Simulation summary

α-cristobalite SiO2(101) surface with 2.4 OSi(CH3)3 and 2.4 OH groups per nm², C atom (in a molecule with no bond to the surface; bonded to 2 H and 2 C; one of 2 alike) of intact adsorbed 3-hexyne, at a coverage of 0.61/nm² | HSE06 ΔSCF on r2SCAN+rVV10 geometries (remark: its lab check passed, but had no case like this; one of several forms of this termination; at best metastable, as a reacted form is lower) | EB(C 1s) (adsorbate-free surface E_vac = 0, calibrated to one experimental line) 290.64 eV
(-111)-oriented monoclinic HfO2 after surface hydroxylation (2.3 × 10¹⁴ terminal and 2.3 × 10¹⁴ bridging OH groups/cm²), C atom (bonded to 3 H and C; one of 6 alike) of intact adsorbed W(NtBu)2(NMe2)2, at a coverage of 0.57/nm² | PBEsol ΔSCF on r2SCAN+rVV10 geometries (remark: its lab check passed, but had no case like this; at best metastable, as a reacted form is lower) | EB(C 1s) (adsorbate-free surface E_vac = 0, calibrated to one experimental line) 289.97 eV